Simulation summary

hexagonal TaW2N3 (P-62c), +2.4% (0001) biaxial strain, out-of-plane dimension fixed; PBE; DOS within ~0.4 eV of EF: 0.498 states/eV per atom; E_strain: 28.73 meV atom⁻¹; avg. in-plane stress (+ = tension): 17.74 GPa
orthorhombic Ti2NbVO8 (Pmmm); LDA; DOS within ~0.4 eV of EF: 0.427 states/eV per atom; DOS spin polarization near EF: 54.83 %; maximum atom-resolved spin moment: 1.130 μB